First-principles data

| Compound | Symmetry | Case | Theory | Average DOS within approximately ±0.4 eV of the Fermi level [states/eV per atom] |
|---|---|---|---|---|
| Sn<sub>5</sub>SbAs<sub>6</sub> | Cm | - | LDA | 0.378 |
| ordered NbW<sub>0.5</sub>Mo<sub>0.5</sub>S<sub>4</sub> | Pmm2 | (010)-plane biaxial strain: +1% | r2SCAN | 0.392 |